With RPBE, we obtain for a periodically ordered alloy containing 1 Be_Al per 8 Al lattice sites in AlN (No. 186) (wurtzite structure, neutral Al7BeN8 cell of symmetry P3m1, in tension along [0001], other stresses relaxed) a true tensile stress (at 10.6% tensile strain) of 27.3 GPa and a true tensile stress (at 10.9% tensile strain) of 27.5 GPa. Calculations on orthorhombic NiSi (No. 62) (MnP-type structure, axes b < a < c, in tension along [010], other stresses relaxed) with r²SCAN (remark: not well converged with the k-mesh, so an early peak may not be real) yield a true tensile stress (at 12.5% tensile strain) of 13.7 GPa, a true tensile stress (at 15% tensile strain) of 15.1 GPa, a true tensile stress (at 15.8% tensile strain) of 15.6 GPa, a true tensile stress (at 16.6% tensile strain) of 15.8 GPa, a true tensile stress (at 17.5% tensile strain) of 15.4 GPa and a true tensile stress (at 18.1% tensile strain) of 15.1 GPa. With GGA-PBEsol, we obtain for TaN (P-6m2) (WC-type structure, under a constant hydrostatic pressure of 8 GPa, in tension along [0001], other stresses relaxed, stress and strain counted from the hydrostatic state) (remark: past the first instability in r2SCAN) a true tensile stress (at 17.5% tensile strain) of 100.6 GPa, a true tensile stress (at 20% tensile strain) of 108.8 GPa, a true tensile stress (at 22.5% tensile strain) of 115.6 GPa, a true tensile stress (at 25% tensile strain) of 121.1 GPa, a true tensile stress (at 27.5% tensile strain) of 125.4 GPa and a true tensile stress (at 30% tensile strain) of 127.8 GPa. Calculations on a periodically ordered alloy containing 1 As_Si per 16 Si lattice sites in Si (No. 227) (neutral Si15As cell of symmetry F-43m, in tension along [111], other stresses relaxed) with GGA-PBEsol yield a true tensile stress (at 1% tensile strain) of 1.32 GPa, a true tensile stress (at 2.5% tensile strain) of 3.32 GPa, a true tensile stress (at 5% tensile strain) of 6.83 GPa, a true tensile stress (at 7.5% tensile strain) of 10.3 GPa, a true tensile stress (at 10% tensile strain) of 13.4 GPa and a true tensile stress (at 12.5% tensile strain) of 15.6 GPa.